An atomically thin sheet of As<sub>2</sub>SeS<sub>2</sub> (biaxial in-plane strain ε = +2%) was studied in DFT-PBE, where its electron affinity equals 3.76 eV.

Zr<sub>2</sub>Se<sub>3</sub>Te (Cm) (+0.5% isotropic strain within the (100) plane) was studied in r²SCAN+D3(BJ), where its largest Zr–ligand distance in the first coordination shell equals 2.910 angstrom and its ε<sub>zz</sub> (z normal to the (100) plane) equals -0.221 %.

In<sub>2</sub>B<sub>2</sub>PSbAs<sub>2</sub> (C2) was studied in DFT-PBE, where its calculated direct gap E<sub>g</sub>,dir equals 0.216 eV.

K2TaBiO6 (P4/mmm) (on the lattice of K2TaNbO6) was studied in SCAN, where its mean density of states in a window of roughly ±0.2 eV centred on E<sub>F</sub> equals 0.072 states/eV per atom.